* alacranite (As$_{8}$S$_{9}$), (10$\bar{2}$) face: r2SCAN+rVV10 surface energy per unit area 0.2 J/m²
* Pt$_{2}$MnTi (213) (I4/mmm): r2SCAN surface energy per unit area 2.0 J/m²